Computed values

Formula  Space group  System  Theory  Result
AgBrCl  Cm  2D sheet, 3 monolayers  mBEEF  DOS near E_F (about ±0.2 eV) 0.827 states/eV per atom
MgAg₂Zn  Fm3̄m  (110) facet, 9.0 Å thick film  DFT-PBEsol  DOS near E_F (about ±0.2 eV) 0.340 states/eV per atom
V₃Cu  Cmmm  (010) facet, 9.7 Å thick film  HISS  DOS near E_F (about ±0.2 eV) 0.665 states/eV per atom
MnFe₂Ni  P4mm  (110) facet, 5.2 Å thick film  HISS  DOS near E_F (about ±0.2 eV) 0.194 states/eV per atom; degree of spin polarisation around E_F 21.82 %; largest local spin magnetic moment μ_spin 4.217 Bohr magnetons